| Formula | Symmetry | System | Theory | Calculated band-gap energy [eV] |
|---|---|---|---|---|
| Ni5Nb | F-43m, #216 | under 6 GPa pressure | WC | 0.00 |